DFT results

Within r2SCAN+rVV10, Pb2ZrTiO6 (110) [perovskite (100)]/InGaP2 (001) [zincblende (100)] is found to have a d_min (film–substrate) of 2.15 Å. Within r2SCAN+rVV10, PrPt2 (110)/cubic ZnS (110) (remark: this method failed a lab check: work of separation) is found to have a work of separation W_sep of 1.56 J m⁻². KLaTe2 (11-20)/BaO (100) was studied in r2SCAN+rVV10, where its work of separation W_sep equals 0.68 J m⁻², its d_min (film–substrate) equals 2.15 Å and its interfacial dipole equals 2.08 eV. Within HSE, (110)-oriented PtSi contact on (111)-oriented silicon, with sulfur substituted for silicon at the interface (at a coverage of 1.3 × 10¹⁴ atoms cm⁻²) (remark: another sort of site lies lower; an idealized interface; the same calculation in r2SCAN failed its lab check) is found to have a ΦBn of 0.48 eV and a hole barrier height of 0.67 eV. P4/mmm BaNb4O6(100) on R-3m NaYS2(10-14) was studied in r2SCAN+rVV10, where its d_min (film–substrate) equals 2.41 Å and its interfacial dipole equals -0.27 eV. Within HSE, F interstitial at the interface between TiC(111) and 4H-SiC(000-1) (at a coverage of 3.05 × 10¹⁴ atoms cm⁻²) (remark: a lone dopant may differ; an idealized interface; the same calculation in r2SCAN failed its lab check on Si and Ge) is found to have a relative energy of the interstitial in the interior of 4H-SiC (main interface site = 0) of 2.10 eV, a ΔE (interface interstitial minus main interface site) of 0.00 eV and a ΔE (interstitial in TiC interior minus main interface site) of 0.73 eV. Within r2SCAN+rVV10, the ZnF2 (100) (rutile type)/Rh (111) interface (remark: this method failed a lab check: a work of adhesion's change between two substrates) is found to have a work of separation W_sep of 0.76 J m⁻², a work of adhesion (limited to the metal's work of cohesion) of 0.76 J m⁻² and an angle of contact of 136 degrees. Within r²SCAN, ErS on SiGe(110) is found to have an interfacial energy of 0.42 J m⁻².